Calculated properties

An indium vacancy paired with phosphorus-site sulfur (V_In–S_P) in ZB indium phosphide (in its lowest form at each charge) was studied in r2SCAN meta-GGA (remark: the spin is unsure), where its (-/0) CTL above the VBM equals 0.23 eV, its rate of change with pressure of E_T − E_V for the (0/-1) level equals -15 meV/GPa and its pressure coefficient of the energy separation from the (0/-1) level up to the CBM equals 101 meV/GPa.